Calculated properties

Crystal, Space group, System, Theory, Result
Cu7Te, Fm-3m, -, HSE, calculated bandgap energy 0.00 eV
Ti2NbCu3, P-6m2, -, GGA-PBEsol, DOS near E_F (about ±0.2 eV) 1.039 states/eV per atom; directionally averaged bare plasma frequency 4.697 eV; Drude plasma frequency for light polarized in the basal plane 4.591 eV; intraband plasma frequency ω_p (E ∥ c) 4.901 eV; orientationally averaged ρλ figure of merit 8.138 10⁻¹⁶ Ω m²; ρλ perpendicular to the c-axis 8.004 10⁻¹⁶ Ω m²
Ga4PAsSb2, Pmm2, +0.75% uniaxial strain along [010], SevenNet-0+D3(BJ) (machine-learned potential), softest optical mode frequency at q = 0 (negative if unstable) 50.14 cm^-1
Rh3Cu6InSn2, C2/m, +1.5% shear strain between [010] and [100], PET-OMat-S (machine-learned potential), strain energy E_s 0.551 meV atom⁻¹; shear stress τ 0.805 GPa